## CaBi2PdO6 in R3
r2SCAN shifted to the HSE06 gap results
calculated E_onset − Eg: 0.21 eV
E_onset (direct absorption, α = 10/μm): 2.91 eV
589 nm absorption coefficient due to k-conserving transitions: 0.00 per μm
ideal solar cell efficiency η (thickness L = 0.5 μm, direct absorption): 10.4 %

## CaCo2N2 in I4/mcm
r2SCAN results
electronic DOS at the Fermi energy: 0.18 per eV per atom

## Y3RhSi3 in C2/m
r2SCAN results
stiffness matrix element C11: 189 GPa
stiffness matrix element C12: 67.3 GPa
stiffness matrix element C13: 43.8 GPa
stiffness matrix element C22: 193 GPa
stiffness matrix element C23: 67.4 GPa
stiffness matrix element C33: 199 GPa

## InZr4Te8 in R-3m
r2SCAN+rVV10 results
⟨q_Bader⟩(In): 0.71 e
⟨q_Bader⟩(Zr): 1.72 e
⟨q_Bader⟩(Te): -0.95 e

## osarsite (OsAsS), osmium-189 Mössbauer spectra
r2SCAN results
δ(Os) relative to the ¹⁸⁹Ir source: 0.56 mm/s

## Ti2Sb in Pnma
r2SCAN results
⟨q_Bader⟩(Ti): 0.91 e
⟨q_Bader⟩(Sb): -1.82 e

## Mn5Ni8Sn3 in R-3m
r2SCAN results
saturation magnetization: 1.25 T
spin polarization at the Fermi level: -34 %

## Ta2NbRh in Fm-3m
r2SCAN results
CIELAB lightness L*: 87
a* coordinate in CIELAB color space: -3
CIELAB b*: 2
CIELAB chroma C*: 3

## Sr3ZnON2 in P4/mmm
r2SCAN results
energy separation between the two highest valence bands: 0.00 eV

## CsPuSnI6 in P312
r2SCAN+U results
5p orbital population per Cs atom (occupied states): 6.0
occupied Cs 5p band center relative to the valence band maximum: -7.90 eV
6d orbital population per Pu atom (occupied states): 2.0
5f orbital population per Pu atom (occupied states): 5.3
occupied Pu 5f band center relative to the valence band maximum: -1.03 eV
5s orbital population per Sn atom (occupied states): 2.0

## BaNiSbH2 in P63/mmc
r2SCAN results
ε2 at 0.5 eV excluding the intraband (Drude) term: 8.3
ε2 at 0.75 eV excluding the intraband (Drude) term: 17
ε2 at 1 eV excluding the intraband (Drude) term: 28
ε2 at 1.25 eV excluding the intraband (Drude) term: 7.7
ε2 at 1.5 eV excluding the intraband (Drude) term: 6.5
ε2 at 2 eV excluding the intraband (Drude) term: 8.2

## Na3AgF7 in Cm
r2SCAN results
calculated minimum vertical gap between the valence and conduction bands: 0.30 eV

## CsK2PdO2 in Pnnm
r2SCAN+rVV10 results
K NQCC (absolute value): 5.70 MHz
highest nuclear quadrupole resonance frequency of potassium: 2.86 MHz
Vzz(O): -8.25 ×10²¹ V/m²
oxygen electric field gradient (EFG) asymmetry parameter: 0.39
O NQCC (absolute value): 5.10 MHz
highest nuclear quadrupole resonance frequency of oxygen: 1.49 MHz

## La6RuTe5 in C2/m
r2SCAN+rVV10 results
⟨q_Bader⟩(La): 1.48 e
⟨q_Bader⟩(Ru): -2.22 e
⟨q_Bader⟩(Te): -1.33 e

## ErRh2B2C in I4/mmm
r2SCAN results
heat of formation: -0.67 eV per atom

## Y2Mg3Ni2 in C2/m
r2SCAN results
⟨q_Bader⟩(Y): 1.45 e
⟨q_Bader⟩(Mg): 0.72 e
⟨q_Bader⟩(Ni): -2.53 e

## ScTiIr2 in P4/mmm
r2SCAN results
⟨q_Bader⟩(Sc): 1.61 e
⟨q_Bader⟩(Ti): 1.60 e
⟨q_Bader⟩(Ir): -1.61 e

## Sr2PtSi3 in Fmmm
r2SCAN results
⟨V_Bader⟩(Sr): 19.0 Å^3
⟨V_Bader⟩(Pt): 30.9 Å^3
⟨V_Bader⟩(Si): 23.2 Å^3

## SrCeAs2 in P63/mmc
r2SCAN+rVV10 results
energy above the convex hull: 22 meV per atom
atomisation energy per atom: 4.60 eV per atom
mass per unit volume: 5.53 g/cm3

## Sr2Ag6Zn3 in R-3c
r2SCAN results
average volume per atom: 20.9 A^3/atom

## Sr2ZnSnSe5 in Cmc21
r2SCAN+rVV10 results
electron m* (∥ c): 0.16 m0
electron effective mass along [100]: 0.17 m0
conduction-band effective mass along b: 0.25 m0

## C8H10N6O2 in P21/c
r2SCAN+rVV10 shifted to the HSE06 gap results
refractive index at 589 nm for light polarized at 32° to a: 1.53
refractive index for 589 nm light polarised parallel to the b-axis: 1.71
refractive index (589 nm, 28° from c): 2.22

## FrOsF6 in R-3
r2SCAN results
Vzz(Fr): 7.75 ×10²¹ V/m²
francium electric field gradient (EFG) asymmetry parameter: 0.00
Vzz(F): 13.7 ×10²¹ V/m²
fluorine electric field gradient (EFG) asymmetry parameter: 0.06

## MgZrNi2Bi2 in I-42d
r2SCAN results
calculated minimum vertical gap between the valence and conduction bands: 0.31 eV
calculated band gap with SOC: 0.28 eV